the reaction CH3OH* → CH3* + OH* on Ru(0001) precovered with 2.9 CH2CHCH2 per nm², 1.02 nm² cell by RPBE//rev-vdW-DF2 (remark: the program warned about an electronic state; a lower path, on which other bonds change too, may exist) => activation barrier from the adsorbed reactant 1.96 eV, reverse activation barrier from the separately adsorbed products 2.10 eV, energy of the transition state relative to the gas-phase reactant 1.97 eV
the reaction CF2CCHCCF* → CCCHCCF2* + F* on Al/Cu-terminated θ-CuAl2(101) by r²SCAN+rVV10//rev-vdW-DF2 (remark: the same calculation in rev-vdW-DF2 missed its lab check; the surface itself rearranges) => activation barrier from the adsorbed reactant 0.50 eV, energy of the transition state relative to the gas-phase reactant -3.66 eV
the reaction SiCH3* → CH3* + Si* on Co/Si-terminated CoSi(100) precovered with 6.8 N per nm², 1.17 nm² cell by optB88-vdW//rev-vdW-DF2 (remark: the same calculation in rev-vdW-DF2 missed its lab check on clean surfaces' barriers; the surface itself rearranges; the layer rearranges into a lower form than its reference; the layer has a lower arrangement that the search missed; counts from the reactant's rearranged layer; may include a further rebuilding of the surface) => activation barrier from the adsorbed reactant 1.09 eV
reaction AlH(N(CH3)3)* → Al(N(CH3)3)* + H* on Al-terminated D023-ZrAl3(110) by r²SCAN+rVV10//rev-vdW-DF2 (remark: the same calculation in rev-vdW-DF2 missed its lab check) => activation barrier from the adsorbed reactant 0.41 eV
the reaction Si2H6* → 2 SiH3* on Mo(110) precovered with 3.6 Br per nm², 1.12 nm² cell by RPBE//rev-vdW-DF2 (remark: an adsorbate has partly split; it may split as it lands; the barrier may be far too high, as the path may not begin at the reactant's lowest pose; only an estimate, as no saddle converged) => activation barrier from the adsorbed reactant 0.44 eV
the reaction CH3OH* → CH3O* + H* on Rh(211) precovered with 1.7 acac per nm², 1.78 nm² cell, acac: acetylacetonate by RPBE//rev-vdW-DF2 (remark: the barrier may be too high, as the path starts above the reactants' lowest state) => activation barrier from the adsorbed reactant 1.09 eV, reverse activation barrier from the separately adsorbed products 1.24 eV
the reaction Ir(hfac)(CO)2* → Ir(CF3C(O)CC(CF3)O)(CO)2* + H* on Ir(211) precovered with 2.2 B per nm², 1.82 nm² cell, hfac: hexafluoroacetylacetonate by rev-vdW-DF2 (remark: this method missed its lab check on clean surfaces' barriers) => activation barrier from the adsorbed reactant 1.13 eV, energy of the transition state relative to the gas-phase reactant -2.21 eV
step Al(C₂H₅)₃Cl* → Al(C₂H₅)₂Cl* + C₂H₅* on the (001) surface of η2-CuAl (b < c < a) with Al/Cu termination by r²SCAN+rVV10//rev-vdW-DF2 (remark: the same calculation in rev-vdW-DF2 missed its lab check) => activation barrier from the adsorbed reactant 0.50 eV